DFT results

Crystal, Symmetry, Case, Method, Remark, Result
tetragonal MoTaN, P4/nmm, -, r2SCAN, -, highest phonon energy 76 meV
Ba3PdAl10O20, C2/m, holes, HSE06 with spin–orbit coupling, -, Seebeck coefficient at 900 K (doping 1e+18 per cm³) 734 μV/K; Seebeck coefficient at 900 K (doping 1e+19 per cm³) 535 μV/K; Seebeck coefficient at 900 K (doping 1e+20 per cm³) 336 μV/K; Seebeck coefficient at 900 K (doping 1e+21 per cm³) 125 μV/K
LaMg3Sb3, R-3, holes, r2SCAN with spin–orbit coupling, "The undoped crystal's own electrons and holes change the coefficient by 10 μV/K or more up to 10¹⁸ per cm³ at 900 K, and the second set's often at heavier doping and lower temperature too. Those values hang on the gap, and on giving electrons and holes the same relaxation time. r2SCAN usually makes a gap too narrow. HSE06 gives these bands a gap of 0.97 eV", Seebeck coefficient at 600 K (doping 1e+18 per cm³) 498 μV/K; Seebeck coefficient at 600 K (doping 1e+19 per cm³) 306 μV/K; Seebeck coefficient at 600 K (doping 1e+20 per cm³) 150 μV/K; Seebeck coefficient at 600 K (doping 1e+21 per cm³) 52 μV/K
monoclinic Ta3YN6, P21/m, holes, HSE06 with spin–orbit coupling, -, highest power factor over relaxation time (300 K) 6.6 ×10¹⁰ W/(m K² s); highest power factor over relaxation time (600 K) 18 ×10¹⁰ W/(m K² s); highest power factor over relaxation time (900 K) 28 ×10¹⁰ W/(m K² s)